Simulation summary

We ran hybrid DFT (HSE06) on Rb2KBiF6 in Fm-3m, #225 and found that its electronic contribution to the dielectric constant is 2.09, its refractive index is 1.45, its birefringence is 0.000, its normal-incidence reflectance below the band gap is 0.033 and its electronic polarisability is 13.6 Å³ per formula unit.

We ran hybrid DFT (HSE06) on anticotunnite Na2S and found that its electronic contribution to the dielectric constant is 3.53, its refractive index is 1.88, its birefringence is 0.007, its normal-incidence reflectance below the band gap is 0.093 and its electronic polarisability is 6.92 Å³ per formula unit.

We ran r²SCAN and r²SCAN+rVV10 on SrAu2GeS4 in I222, #23 and found that its electronic contribution to the dielectric constant is 6.31, its vibrational part of the static dielectric constant is 7.90, its refractive index is 2.51, its birefringence is 0.303, its normal-incidence reflectance below the band gap is 0.185 and its electronic polarisability is 28.8 Å³ per formula unit.

We ran hybrid DFT (HSE06) on CsSmMnSe3 in Cmcm and found that its electronic contribution to the dielectric constant is 4.95, its refractive index is 2.22, its birefringence is 0.328, its normal-incidence reflectance below the band gap is 0.144 and its electronic polarisability is 25.3 Å³ per formula unit.

When langasite-type Sr3Ga3TaSi2O14 is calculated with hybrid DFT (HSE06), the electronic contribution to the dielectric constant is 3.10, the refractive index is 1.76, the birefringence is 0.051, the normal-incidence reflectance below the band gap is 0.076 and the electronic polarisability is 29.9 Å³ per formula unit.

When tetragonal TaO(PO4) is calculated with DFT (r2SCAN), the electronic contribution to the dielectric constant is 3.72, the vibrational part of the static dielectric constant is 7.82, the refractive index is 1.93, the birefringence is 0.053, the normal-incidence reflectance below the band gap is 0.100 and the electronic polarisability is 9.43 Å³ per formula unit.

When SrBiCuOSe2 in P21/m is calculated with hybrid DFT (HSE06), the electronic contribution to the dielectric constant is 8.28, the refractive index is 2.88, the birefringence is 0.842, the normal-incidence reflectance below the band gap is 0.235 and the electronic polarisability is 22.2 Å³ per formula unit.

We ran hybrid DFT (HSE06) on Na2Cd(SO4)2 in C2/c, #15 and found that its electronic contribution to the dielectric constant is 2.46, its refractive index is 1.57, its birefringence is 0.025, its normal-incidence reflectance below the band gap is 0.049 and its electronic polarisability is 12.6 Å³ per formula unit.

When PbFe3(PO4)(SO4)(OH)6 in R3m, #160 is calculated with hybrid DFT (HSE06), the electronic contribution to the dielectric constant is 3.51, the refractive index is 1.87, the birefringence is 0.011, the normal-incidence reflectance below the band gap is 0.092 and the electronic polarisability is 28.2 Å³ per formula unit. As measured, it has a refractive index of 1.93 (corkite, at 589 nm, in the basal plane).

When Y2Cu2O5 in Pna21, #33 is calculated with r²SCAN and HSE06, the electronic contribution to the dielectric constant is 3.97, the vibrational part of the static dielectric constant is 8.18, the refractive index is 1.99, the birefringence is 0.111, the normal-incidence reflectance below the band gap is 0.110 and the electronic polarisability is 14.0 Å³ per formula unit.

We ran hybrid DFT (HSE06) on Ca3ZnON2 in P4/mmm, #123 and found that its electronic contribution to the dielectric constant is 4.67, its refractive index is 2.16, its birefringence is 0.199, its normal-incidence reflectance below the band gap is 0.135 and its electronic polarisability is 14.0 Å³ per formula unit.

When AgGeSbO5 in C2/c, #15 is calculated with hybrid DFT (HSE06), the electronic contribution to the dielectric constant is 3.67, the refractive index is 1.92, the birefringence is 0.051, the normal-incidence reflectance below the band gap is 0.099 and the electronic polarisability is 11.4 Å³ per formula unit.

When MgMnSiO5 in P-1, #2 is calculated with r²SCAN+U and HSE06, the electronic contribution to the dielectric constant is 4.48, the vibrational part of the static dielectric constant is 14.9, the refractive index is 2.12, the birefringence is 0.246, the normal-incidence reflectance below the band gap is 0.128 and the electronic polarisability is 10.1 Å³ per formula unit.

We ran hybrid DFT (HSE06) on GdBiO4 in P21/c, #14 and found that its electronic contribution to the dielectric constant is 4.96, its refractive index is 2.23, its birefringence is 0.104, its normal-incidence reflectance below the band gap is 0.145 and its electronic polarisability is 11.2 Å³ per formula unit.

When SrIn2P2 in R-3m, #166 is calculated with r²SCAN and r²SCAN+rVV10, the electronic contribution to the dielectric constant is 10.1, the vibrational part of the static dielectric constant is 5.91, the refractive index is 3.17, the birefringence is 0.153, the normal-incidence reflectance below the band gap is 0.271 and the electronic polarisability is 23.4 Å³ per formula unit.

When C10H14CoN8O2 in P-1, #2 is calculated with hybrid DFT (HSE06), the electronic contribution to the dielectric constant is 2.68, the refractive index is 1.64, the birefringence is 0.237, the normal-incidence reflectance below the band gap is 0.058 and the electronic polarisability is 28.8 Å³ per formula unit.

When Bi2ScAlO6 in P21/c, #14 is calculated with hybrid DFT (HSE06), the electronic contribution to the dielectric constant is 5.78, the refractive index is 2.40, the birefringence is 0.056, the normal-incidence reflectance below the band gap is 0.170 and the electronic polarisability is 17.5 Å³ per formula unit.

When CsFeMo2O8 in P-3m1 is calculated with hybrid DFT (HSE06), the electronic contribution to the dielectric constant is 3.15, the refractive index is 1.78, the birefringence is 0.105, the normal-incidence reflectance below the band gap is 0.078 and the electronic polarisability is 22.7 Å³ per formula unit.

When AgVP2S6 in P2/c, #13 is calculated with r²SCAN+rVV10 and PBEsol+U, the electronic contribution to the dielectric constant is 8.27, the vibrational part of the static dielectric constant is 5.39, the refractive index is 2.88, the birefringence is 0.878, the normal-incidence reflectance below the band gap is 0.234 and the electronic polarisability is 34.6 Å³ per formula unit.

We ran r²SCAN and r²SCAN+rVV10 on C10H6CaN4O4 in I41/amd, #141 and found that its electronic contribution to the dielectric constant is 2.70, its vibrational part of the static dielectric constant is 1.79, its refractive index is 1.64, its birefringence is 0.173, its normal-incidence reflectance below the band gap is 0.059 and its electronic polarisability is 23.2 Å³ per formula unit.

When La3CoWO6S3 in P63/m is calculated with hybrid DFT (HSE06), the electronic contribution to the dielectric constant is 6.07, the refractive index is 2.46, the birefringence is 0.262, the normal-incidence reflectance below the band gap is 0.179 and the electronic polarisability is 31.7 Å³ per formula unit.

We ran r²SCAN+U and HSE06 on Gd3MoO7 in Pnma, #62 (remark: has imaginary modes) and found that its electronic contribution to the dielectric constant is 4.52, its refractive index is 2.12, its birefringence is 0.087, its normal-incidence reflectance below the band gap is 0.130, its electronic polarisability is 19.2 Å³ per formula unit and its max. polar LO freq. is 814 1/cm.

When Bi2MnInO6 in P1, #1 is calculated with r²SCAN+U and HSE06, the electronic contribution to the dielectric constant is 5.43, the vibrational part of the static dielectric constant is 30.9, the refractive index is 2.33, the birefringence is 0.184, the normal-incidence reflectance below the band gap is 0.160 and the electronic polarisability is 19.4 Å³ per formula unit.

We ran r²SCAN and r²SCAN+rVV10 on NdBr3 in Cmcm and found that its electronic contribution to the dielectric constant is 4.20, its vibrational part of the static dielectric constant is 4.04, its refractive index is 2.05, its birefringence is 0.214, its normal-incidence reflectance below the band gap is 0.118 and its electronic polarisability is 14.7 Å³ per formula unit.